First-principles data

With PBEsol (partly with r2SCAN force constants) + T-matrix and Boltzmann transport, we obtain for Zn at the C position (Zn_C) in 4H-SiC (4H polytype, hexagonal (h) C site, charge -1, 1 unpaired electron, no free-carrier scattering, 1e20 defects/cm³) (remark: the same calculation in r2SCAN missed its lab check on dopants that give free carriers; the defect's scattering is probably a little low; leaves out scattering by the defect's spin or reorientation; rough, as its electronic state depends on the k-points; sensitive to a small gap between the defect's levels) a mode-averaged phonon-defect scattering rate at ν = 2 THz of 4.9 ns⁻¹, a mode-averaged phonon-defect scattering rate at ν = 3 THz of 100 ns⁻¹, a mode-averaged phonon-defect scattering rate at ν = 4 THz of 450 ns⁻¹, a mode-averaged phonon-defect scattering rate at ν = 6 THz of 210 ns⁻¹, a mode-averaged phonon-defect scattering rate at ν = 8 THz of 200 ns⁻¹ and a mode-averaged phonon-defect scattering rate at ν = 12 THz of 160 ns⁻¹.